Computed values

When PaY3Rb4Se8 (#166) is calculated with r2SCAN+rVV10, the Fermi-level DOS including spin-orbit effects is 0.49 per eV per atom.